Computed values

compound; system; theory; remark; ²³Na A-tensor eigenvalue with the smallest absolute value [MHz]; ²³Na A-tensor eigenvalue with the second-largest absolute value [MHz]; largest-magnitude principal value of the ²³Na hyperfine tensor [MHz]
ZnO; substitutional Ag on the Zn site paired with substitutional Na on the Zn site, charge 0, spin 1, about Cs symmetry, nucleus: Na with 4 O at 2.17 to 2.24 Å, part of the defect, 3.2 Å from the atom with the most spin; HSE06; the isotropic part lacks core polarization; -0.41; -1.80; -2.32